Simulation summary

DFT (r2SCAN) gives Ba2NP2Ru2 (C2/m, #12) (remark: metallic, and in good metals electrons carry most of the heat) a B/G of 1.84, a longitudinal speed of sound of 4.76 km/s, a shear wave velocity of 2.67 km/s, an average elastic wave velocity v_m of 2.97 km/s, a Debye temperature T_D of 323 K and a theoretical minimum κ_L of 0.75 W/(m K).
DFT (r2SCAN) predicts that Al2RhSr (Cmcm, #63) has an ω_p of 4.43 eV, an rms Fermi velocity ⟨v_F²⟩^(1/2) of 5.97 ×10⁵ m/s, a ρ·λ of 16.4 ×10⁻¹⁶ Ω m², a smallest intraband plasma frequency of 2.47 eV, a largest principal plasma frequency of 5.26 eV and a best-axis ρλ of 12.0 ×10⁻¹⁶ Ω m².
DFT (r2SCAN) predicts that La3PtIn11 (P4/mmm) has a nearest-neighbour Pt–In distance of 2.81 angstrom, a d_NN(In–In) of 2.99 angstrom and a nearest-neighbour La–In distance of 3.31 angstrom.
DFT (r2SCAN) predicts that CaCuGe2Ni (I-4m2, #119) has an orbital-resolved DOS at E_F for Ca 3d (eV⁻¹ per Ca atom) of 0.37, an orbital-resolved DOS at E_F for Ni 3d (eV⁻¹ per Ni atom) of 0.78, an orbital-resolved DOS at E_F for Cu 3d (eV⁻¹ per Cu atom) of 0.16, an orbital-resolved DOS at E_F for Ge 4s (eV⁻¹ per Ge atom) of 0.044 and an orbital-resolved DOS at E_F for Ge 4p (eV⁻¹ per Ge atom) of 0.45.
DFT (r2SCAN) gives B2Ca3N4 (C2/m, #12) an average Bader charge of Ca of 1.51 e, an average Bader charge of B of 2.13 e and an average Bader charge of N of -2.20 e.
DFT (r2SCAN) predicts that CScSnTi (P-3m1, #164) has an interband ε_2 at 3 eV of 14 and an interband ε_2 at 5 eV of 11.
DFT (r2SCAN) gives AuCu4Sb (F-43m, #216) a reflectance (λ = 450 nm) of 57 %, a reflectance (λ = 550 nm) of 67 %, a reflectance (λ = 633 nm) of 73 % and a reflectance (λ = 650 nm) of 74 %.
r2SCAN+rVV10 gives CdCsSmTe3 (Cmcm, #63) an average electron effective mass of 0.58 mₑ.
r2SCAN+SOC predicts that Cu4GeP10 (R3m) has a valence-band spin-splitting energy of 0.00 meV, a CB spin splitting of 0.00 meV and a linear spin-splitting coefficient of the conduction band of 0.06 eV Å.
r2SCAN+rVV10 gives CsLi2Se4Ta (Ama2, #40) a magnitude of the Ta quadrupole coupling constant of 565 MHz and a highest zero-field quadrupole resonance frequency of the Ta nuclei of 116 MHz.
DFT (r2SCAN) predicts that ordered ScIn0.75Ga0.25 (P4/mmm, #123) has a resistivity × MFP, worst axis of 23.7 ×10⁻¹⁶ Ω m².
DFT (r2SCAN) predicts that Y3Cu2CmO8 (P4mm, #99) has a nearest-neighbour Cu–O distance of 1.93 angstrom, a nearest-neighbour Y–O distance of 2.24 angstrom and a minimum Cm–O interatomic distance of 2.30 angstrom.